DFT results

[r2SCAN+rVV10 with HSE06 band edges] CdZnSe2 (space group Pmn21), Zn vacancy, in the growth that favours it most (remark: further charges may be stable): formation energy with Fermi level in mid gap = 1.20 eV
[HSE06] Ba2Ag2NiO2Se2(105) slab (space group I4/mmm, no. 139), top layer a half-occupied layer of O, then Ag, from the bulk band edges: electron affinity = 2.9 eV
[r2SCAN] AlCr5Se8(311) slab (space group F-43m, no. 216), top layer Se (out of 3 Se), then Se, Al, 2 Cr (out of 3 Cr) and Cr: work function = 4.9 eV
[PBE0] monoclinic HfO2 (space group P21/c), Al on Hf's site next to Ti on Hf's site (remark: the host may rearrange around Al_Hf–Ti_Hf(+1); the host may rearrange around Al_Hf(+1)): binding energy (positive if they attract) (Al_Hf(+1) + Ti_Hf(0) → Al_Hf–Ti_Hf(+1)) = 0.24 eV
[PBE0] α-quartz silicon(IV) oxide, P–vacancy defect pair (P_Si–V_O) (remark: P_Si–v_O(+3) may not be converged; the host may rearrange around P_Si–v_O(+2)): transition level above valence band (+3/+2) = 1.37 eV
[HSE06] C5H10CuO6(001) slab (space group P21, no. 4), top layer O, then 2 H, from the bulk band edges: electron affinity = 3.5 eV
[r2SCAN+rVV10 with HSE06 band edges] Au3NbTe4 (space group P-43m), interstitial Au (remark: further charges may be stable): unpaired electrons (charge +1) = 0.00, unpaired electrons (charge 0) = 1
[r2SCAN] Al0.5Pd0.5F3 (space group R-3c, no. 167), random solid solution: mixing energy = 45.0 meV/atom, interaction parameter = 0.720 eV per shared site, net spin moment = 0.13 μB/atom, density = 4.44 g/cm³, volume above Vegard's law = -1.8 %
[r2SCAN] MnCo3Ga2 (space group Cmmm), (001) surface, ending in 3 Co over MnGa2: work function = 4.2 eV
[r2SCAN] Cu2ZnO4 (space group Fd-3m), (311) surface, ending in Cu over 3 O, from the bulk band edges: electron affinity = 6.0 eV
[r2SCAN+rVV10 with HSE06 band edges] CsOH·3H2O (space group P21/c), H vacancy, site 4e at 0.35 0.66 0.41, in the growth that favours it most: formation energy with Fermi level in mid gap = 0.62 eV
[r2SCAN with HSE06 band edges] BaBiBS4 (space group C2/m, no. 12), Cr-for-Bi substitution, in the growth environment that most promotes this defect: formation energy with Fermi level in mid gap = 1.11 eV
[r2SCAN with HSE06 band edges] barium tetragermanate-type BaSi4O9 (space group P321, no. 150), C-for-O substitution, 6g site at (0.26, 0.74, 0.68): unpaired electrons (charge +2) = 0.00, unpaired electrons (charge +1) = 1, unpaired electrons (charge 0) = 0.00, unpaired electrons (charge -1) = 1, unpaired electrons (charge -2) = 0.00
[r2SCAN] MgGeP2 (space group I-42d), (110) surface, ending in P over MgGe: outer atoms move out from slab middle (P) = 0.25 Å
[r2SCAN] rock salt gallium monotelluride(100) slab (space group Fm-3m, no. 225), top layer GaTe, then GaTe: tensile surface stress averaged over directions = 2.3 N/m
[r2SCAN+rVV10] SrCd2As2(10-12) slab (space group P-3m1, no. 164), top layer As, then Cd, from the bulk band edges: electron affinity = 3.7 eV